According to r²SCAN, amorphous Fe69Nb18B13 (remark: a learned potential made the glass; the density missed its lab check) has a mean coordination by solid-angle shells of 12.290 and a mean bond length by solid-angle shells of 2.586 Å. According to r2SCAN with spin–orbit coupling, MnPtGa (P-62m) has an orbital moments (spins along c, Mn) of 0.027 μB, an orbital moments (spins along c, Ga) of -0.007 μB, an orbital moments (spins along a, Mn) of 0.019 μB and an orbital moments (spins along a, Ga) of -0.007 μB. According to r2SCAN with spin–orbit coupling, ScHfCo (C2/m) has an orbital moments (spins along [0.14 0 1], Sc) of 0.008 μB, an orbital moments (spins along [0.14 0 1], Hf) of -0.018 μB, an orbital moments (spins along [0.14 0 1], Co) of 0.044 μB and an orbital moments (spins along b, Co) of 0.040 μB. According to r²SCAN, LaAu2Al3 (P6/mmm) has a quadrupole coupling size (Au) of 234 MHz and a highest NQR line (Au) of 117 MHz.